[r2SCAN] V [Im-3m] (remark: doubtful): intrinsic resistivity at 300 K = 32.9 μΩ·cm; vs experiment: resistivity 19.9 μΩ cm (295 K, residual resistivity subtracted)
[r2SCAN] AlB2-type TiB2 [P6/mmm], at 1.5 GPa: intrinsic resistivity at 300 K = 6.7 μΩ·cm; vs experiment: TiB2 (P6/mmm) at ambient pressure: resistivity 6.6 μΩ cm (single crystal, 298 K)